Computed values

RPBE predicts that the (110) surface of YbHg2In (space group Fm-3m) (remark: relaxed again to a volume 14% larger than its try's) has an adsorption energy of CO by RPBE of -0.43 eV. RPBE gives the (001) surface of zirconium silicon sulfide (space group P4/nmm) (slab: large) an adsorption energy of CO by RPBE of -0.07 eV. RPBE gives the (0001) surface of Nb4TbS8 (space group P63/mmc) an adsorption energy of CO by RPBE of -0.57 eV. RPBE predicts that the (331) surface of Pd8Au7In3 (space group Cmmm) has an adsorption energy of CO by RPBE of -0.98 eV. RPBE predicts that the (100) surface of In3Rh2Sb (space group Fmm2) has an adsorption energy of CO by RPBE of -1.01 eV. RPBE gives the (010) surface of IrYLa2 (space group Pnma) an adsorption energy of CO by RPBE of -2.03 eV. RPBE gives the (0001) surface of Ni2Ga2Ge (space group P-3m1) an adsorption energy of CO by RPBE of -0.65 eV. RPBE gives AlBeNi3Si (space group P3m1) an adsorption energy of CO by RPBE of -0.97 eV.